Calculated properties

Compound & Case & Functional & Remark & Result \\
\hline
slab model of the monoclinic ZrO2 (010) surface (P21/c, free-standing, 6 cation layers) & with 1 H2O taken up on each face per 27 Å² cell & r²SCAN on r²SCAN+rVV10 geometries & the same calculation in r2SCAN+rVV10 missed its lab check & specific surface energy (mean of both faces, relative to the crystal and free H2O at 0 K) 0.62 J/m2; ΔE per adsorbed H2O with respect to the clean film (negative when adsorption is favored) -1.281 eV \\
slab model of the monoclinic Hf0.5Zr0.5O2 (111) surface (P21/c, free-standing, 5 cation layers) & Hf and Zr in alternate planes, at +3% biaxial strain, bare & LDA on r²SCAN+rVV10 geometries & not checked against measurements & specific surface energy (mean of both faces, relative to the equally strained crystal) 1.66 J/m2; total energy referenced to the zero-strain bulk monoclinic phase (space group P21/c) 627.2 meV per cation; energy of the corresponding bulk at the same strain with respect to unstrained monoclinic (P21/c) bulk 89.0 meV per cation; magnitude of the vacuum-level offset between the two faces 0.01 eV \\
free-standing (010) slab of polar orthorhombic (Pca21) HfO2 with 6 cation layers & polar axis c, with 1 HF taken up on each face per 26 Å² cell & one-shot HSE06 on r²SCAN+rVV10 orbitals and geometries & not checked against measurements & specific surface energy (mean of both faces, relative to the crystal and free HF at 0 K) 0.53 J/m2; excess energy over the bulk monoclinic (P21/c) polymorph and free HF molecules at 0 K 215.7 meV per cation; ΔE_bulk of the parent phase relative to the m-phase (P21/c) 71.9 meV per cation; ΔE per adsorbed HF with respect to the clean film (negative when adsorption is favored) -2.314 eV \\